Simulation summary

Q: What does r2SCAN+rVV10 give for 193Ir Mössbauer spectroscopy of iridium disulfide (IrS₂) (space group P1̄)?
A: The nuclear quadrupole splitting of Ir is -3.64 mm/s, the EFG tensor eigenvalue V_zz for Ir is -23.3 ×10²¹ V/m² and the Ir quadrupolar asymmetry parameter η_Q is 0.29.